Calculated properties

r²SCAN gives interfacial diffusion of Cl at the Cu(111)/α-Al$_2$O$_3$(0001) coincidence interface with Al termination (lattices matched 13:4 by surface cells, in-plane rotation 13.9°, Al$_2$O$_3$ lattice strained to fit by -4.2% and -4.2%) (remark: this method missed its lab check; an idealized interface; metastable, as the host can rebuild around the defect; the cell's two interfaces act on each other across the thin layer) a ΔE of the Cl interstitial or interstitialcy vs. the most stable Cl configuration there of 0.81 eV.